{"formula": "bare monoclinic-phase ZrO₂ (1̄11) substrate", "case": "surface Zr atom (bonded to 6 O and H; 1.3 Å below the adsorbate-free surface's top heavy atom) beside intact adsorbed trisilylamine, surface coverage 0.75 nm⁻²", "xc": "r2SCAN ΔSCF on r2SCAN+rVV10 geometries", "remark": "its lab check passed, but had no case like this; at best metastable, as a reacted form is lower; less sure for a transition metal in a compound", "Zr 3d5/2 BE shift from the substrate signal [eV]": -0.05, "Zr 3d5/2 XPS shift due to initial-state effects, measured from the substrate's own peak [eV]": 0.03, "relaxation contribution to the Zr 3d5/2 chemical shift with respect to the substrate peak [eV]": -0.08}
{"formula": "Ge(100)-p(2×2) (clean, buckled dimers)", "case": "Zr atom (in Cl3Zr; bonded to 3 Cl, and to 3 Ge of the surface) of the adsorbed product of the step ZrCl4 → ZrCl3* + Cl*, surface coverage 0.78 nm⁻²", "xc": "PBEsol ΔSCF on r2SCAN+rVV10 geometries", "remark": "not checked against measurements; the product may have lower forms; less sure, as electrons probably drifted into a level that the hole pulls down; less sure for a transition metal in a compound", "zirconium 3d5/2 core-electron binding energy shift (ΔCEBE) from Zr bonded to 4 Cl in gaseous ZrCl₄ [eV]": -3.71}
{"formula": "bare monoclinic-phase HfO₂ (1̄11) substrate", "case": "Zr atom (in C6H18N3Zr; bonded to 3 N, and to 3 O of the surface) of the adsorbed product of the step Zr(NMe2)4 → Zr(NMe2)3* + NMe2*, surface coverage 0.76 nm⁻²", "xc": "PBEsol ΔSCF on r2SCAN+rVV10 geometries", "remark": "not checked against measurements; the product may have lower forms; less sure for a transition metal in a compound", "core-level Zr 3d5/2 binding-energy shift relative to Zr bonded to 4 N in gaseous Zr(NMe2)4 [eV]": 1.07}
{"formula": "α-cristobalite-type SiO₂(101) with a surface fluorine concentration of 4.9 × 10¹⁸ atoms m⁻²", "case": "Zr atom (in C9H17N2Zr; bonded to 2 N and 5 C, and to F of the surface) of reacted ZrCp(NMe2)3 (split into C9H17FN2Zr (with F from the slab, with no bond to the surface) and C2H6N (on Si)), surface coverage 0.61 nm⁻²", "xc": "r2SCAN ΔSCF on r2SCAN+rVV10 geometries", "remark": "not checked against measurements; other products may be lower; less sure for a transition metal in a compound", "Zr 3d5/2 chemical shift relative to Zr bonded to 3 N and 5 C in gaseous cyclopentadienyltris(dimethylamido)zirconium [eV]": 0.98, "initial-state part of the Zr 3d5/2 shift (relative to Zr bonded to 3 N and 5 C in gaseous ZrCp(NMe2)3) [eV]": 1.26, "final-state (screening) part of the Zr 3d5/2 shift (relative to Zr bonded to 3 N and 5 C in gaseous ZrCp(NMe2)3) [eV]": -0.28}
{"formula": "amorphous Al2O3 with 7.2 OH per nm²", "case": "Zr atom (in C12H33N4Zr; bonded to 4 N, and to O of the surface) of reacted Zr(NEtMe)4 (turned into C12H33N4Zr (with H from the slab, on O)), coverage 0.45 per nm²", "xc": "r2SCAN ΔSCF on r2SCAN+rVV10 geometries", "remark": "not checked against measurements; one small patch, and a learned potential made the glass; the surface is metastable, as it has a lower form; other products may be lower; less sure for a transition metal in a compound", "core-level Zr 3d5/2 binding-energy shift (relative to Zr bonded to 4 N in gaseous Zr(NEtMe)4) [eV]": 0.61, "initial-state part of the Zr 3d5/2 shift (relative to Zr bonded to 4 N in gaseous Zr(NEtMe)4) [eV]": 1.15, "final-state (screening) part of the Zr 3d5/2 shift (relative to Zr bonded to 4 N in gaseous Zr(NEtMe)4) [eV]": -0.54}